HfPdGe (P31m), Bi substituting for Ge (next to 6 Hf and 3 Pd), 1 in 9 by WC (remark: doubtful: it includes the strain energy of another functional's geometry) => substitution energy 2.0 eV
ZnSnMg₂O₄ (Pmm2), Au_{Zn}, 1 in 4 by rVV10 (remark: doubtful) => substitution energy 1.9 eV
Zn₃HgCd₂S₆ (P3m1), Cl_{S} (next to 1 Hg and 3 Zn), 1 in 18 by HSE06 hybrid DFT (remark: doubtful: it includes the strain energy of another functional's geometry) => substitution energy 1.1 eV
LaYBiTe (R3m), Se substituting for Te, 1 in 7 by rMS-RPBEl (remark: doubtful: it includes the strain energy of another functional's geometry) => substitution energy -0.5 eV